DFT results

* TiHfCN (P4/mmm, no. 123), -2% (001) biaxial strain: MS2 average DOS within approximately ±0.2 eV of the Fermi level 0.256 states/eV per atom, mean Fermi speed 7.553 10⁵ m/s, E_strain 21.30 meV/atom, average in-plane stress (σ_xx + σ_yy)/2 (tensile > 0) -16.03 GPa
* BaSrNb2O6 (P4/mmm, no. 123): DFT (r2SCAN) (remark: doubtful) average DOS within approximately ±0.2 eV of the Fermi level 0.249 states/eV per atom